[HSE06 (partly with r2SCAN force constants) + T-matrix and Boltzmann transport] β-SiC, Gd on the C site, charge state +3, off-center Gd, free-carrier scattering neglected, defect concentration 1×10²⁰ cm⁻³ (remark: the same calculation in r2SCAN missed its lab check on dopants that give free carriers; the defect's scattering is probably a little low; may not be converged in the phonon mesh; from a small supercell, whose images affect the defect strongly): 200 K lattice thermal conductivity = 115 W/mK, 400 K lattice thermal conductivity = 90.9 W/mK, 600 K lattice thermal conductivity = 75.0 W/mK